Simulation summary

| Crystal | Symmetry | Case | Method | Result |
|---|---|---|---|---|
| ZrPdCuIn | F-43m | - | TPSS | density of states within about 0.2 eV of the Fermi level 0.385 states/eV per atom; mean Fermi velocity 4.739 10⁵ m/s |
| CuTa4W5 | P4/mmm | - | LAK | density of states within about 0.2 eV of the Fermi level 0.574 states/eV per atom |
| Co3Pt | I4/mmm | -4.5% uniaxial strain along [001] | BEEF-vdW | density of states within about 0.2 eV of the Fermi level 1.057 states/eV per atom; spin polarisation near the Fermi level -73.74 %; largest spin moment on one atom 1.764 μB |
| Y2As | P4/nmm | - | SCAN | density of states within about 0.2 eV of the Fermi level 0.666 states/eV per atom |
| HfZrFe7 | Cm | - | r2SCAN meta-GGA | density of states within about 0.2 eV of the Fermi level 0.528 states/eV per atom; spin polarisation near the Fermi level -9.47 %; largest spin moment on one atom 2.545 μB |
| Ti4RhCo3 | P4/mmm | - | TASK | density of states within about 0.2 eV of the Fermi level 0.718 states/eV per atom; spin polarisation near the Fermi level 50.71 %; largest spin moment on one atom 1.524 μB |
| Sc2SnN | P63/mmc | - | SG4 | density of states within about 0.2 eV of the Fermi level 0.313 states/eV per atom |
| Y4Sn5Ge | C2/m | - | DFT (PBEsol) | density of states within about 0.2 eV of the Fermi level 0.482 states/eV per atom |
| TiReSe4 | P2/m | - | rev-vdW-DF2 | density of states within about 0.2 eV of the Fermi level 0.539 states/eV per atom |
| LaErAg2Si2 | P-3m1 | - | HISS | density of states within about 0.2 eV of the Fermi level 0.184 states/eV per atom; spin polarisation near the Fermi level 18.14 %; largest spin moment on one atom 3.031 μB |
| SrBaHfVO6 | F-43m | - | DFT (PBEsol) | density of states within about 0.2 eV of the Fermi level 0.323 states/eV per atom; spin polarisation near the Fermi level 95.68 %; largest spin moment on one atom 0.905 μB |
| CdSiN2 | R-3m | on the lattice of CdCN2 | revTPSS | density of states within about 0.2 eV of the Fermi level 0.162 states/eV per atom; mean Fermi velocity 3.103 10⁵ m/s |
| Au3In2 | P-3m1 | - | DFT (PBEsol) | density of states within about 0.2 eV of the Fermi level 0.273 states/eV per atom |
| AgInSe2 | R-3m | - | DFT-LDA | density of states within about 0.2 eV of the Fermi level 0.363 states/eV per atom; mean Fermi velocity 4.249 10⁵ m/s |
| Hf2Ti2In | Pmmm | -1% biaxial strain in the (001) plane | r2SCAN meta-GGA | density of states within about 0.2 eV of the Fermi level 1.065 states/eV per atom; mean in-plane stress, positive in tension -1.745 GPa |
| CoPtAl2 | P21 | +1.5% uniaxial strain along [100], other dimensions held | DFT (PBEsol) | density of states within about 0.2 eV of the Fermi level 0.644 states/eV per atom; spin polarisation near the Fermi level -21.56 %; largest spin moment on one atom 0.631 μB; energy relative to the unstrained cell 2.430 meV/atom; uniaxial stress, positive in tension 3.957 GPa |